Calculated properties

| compound | symmetry | system | functional | result |
|---|---|---|---|---|
| NdMnPO | P4/nmm, no. 129 | - | r2SCAN and HSE06 | ωLO,max 556 cm⁻¹ |
| spinel Y2MgS4 | - | conduction electrons | HSE06 with spin–orbit coupling | thermoelectric power at 900 K and a carrier density of 1e+18 cm⁻³ -535 uV/K; thermoelectric power at 900 K and a carrier density of 1e+19 cm⁻³ -339 uV/K; thermoelectric power at 900 K and a carrier density of 1e+20 cm⁻³ -162 uV/K |